BiLi₃O₃ (R3̄) by r2SCAN+rVV10 -> elastic shear modulus 26 GPa, Young's modulus E 60 GPa
Li4MoO5 (P-1) by r2SCAN+U -> elastic shear modulus 57 GPa, Young's modulus E 140 GPa
TiHfGe₂AsTe (P4/nmm) by r2SCAN+rVV10 -> elastic shear modulus 53 GPa, Young's modulus E 125 GPa
Zn₂Cu₂ScSr₂K (P6̄m2) by r2SCAN+rVV10 -> elastic shear modulus 6 GPa, Young's modulus E 17 GPa
Sr₈Cu₄NO₃₂As₇ (Pm) by r2SCAN+U -> elastic shear modulus 22 GPa, Young's modulus E 59 GPa
AuPd₂Y₅ (I4/mcm) by DFT-r2SCAN -> elastic shear modulus 11 GPa, Young's modulus E 31 GPa
Al₈Rh₉Mo₆₃ (P4/mmm) by DFT-r2SCAN -> elastic shear modulus 117 GPa, Young's modulus E 305 GPa
IrOs (R3̄m) by DFT-r2SCAN -> elastic shear modulus 278 GPa, Young's modulus E 678 GPa
Hf₂LaBaN₄ (P4/nmm) by DFT-r2SCAN -> elastic shear modulus 37 GPa, Young's modulus E 100 GPa
YPd5Al2 (I4/mmm) by DFT-r2SCAN -> elastic shear modulus 64 GPa, Young's modulus E 167 GPa
AlGaF₆ (R3̄) by DFT-r2SCAN -> elastic shear modulus 59 GPa, Young's modulus E 123 GPa
Zn₂TeSe (R3m) by DFT-r2SCAN -> elastic shear modulus 27 GPa, Young's modulus E 70 GPa
Co₂CaSi₂ (P4/nmm) by DFT-r2SCAN -> elastic shear modulus 61 GPa, Young's modulus E 158 GPa
Mg35Mn4GeO40 (C2/m) by r2SCAN+U -> elastic shear modulus 119 GPa, Young's modulus E 288 GPa
Ga₂IrCo (Fm3̄m) by DFT-r2SCAN -> elastic shear modulus 67 GPa, Young's modulus E 181 GPa
TaAgCs₂TeS₃ (Cc) by r2SCAN+rVV10 -> elastic shear modulus 5 GPa, Young's modulus E 14 GPa
LaPaO4 (R-3m) by DFT-PBEsol -> elastic shear modulus 82 GPa, Young's modulus E 215 GPa
Fe₈VO₂₈P₇ (P1) by r2SCAN+U -> elastic shear modulus 47 GPa, Young's modulus E 122 GPa
W₃₅C₃₇ (P3m1) by DFT-r2SCAN -> elastic shear modulus 277 GPa, Young's modulus E 674 GPa
BiTlCs₂Se₃ (P2₁3) by r2SCAN+rVV10 -> elastic shear modulus 6 GPa, Young's modulus E 15 GPa
AcSBr (R3̄m) by r2SCAN+rVV10 -> elastic shear modulus 19 GPa, Young's modulus E 50 GPa
Sr2Nb3Ru8Sn5 (I4/mmm) by r2SCAN+rVV10 -> elastic shear modulus 55 GPa, Young's modulus E 140 GPa
AlB12C6N10 (Amm2) by DFT-r2SCAN -> elastic shear modulus 87 GPa, Young's modulus E 209 GPa
AlGaMo (P3₂12) by DFT-r2SCAN -> elastic shear modulus 38 GPa, Young's modulus E 104 GPa